Computed values

With mBJ, we obtain for Ga2AlBAs4 in Pm a me* of 0.24 m0.
Calculations on GeSiN2O in Cm with GGA-PBE yield a me* of 0.45 m0.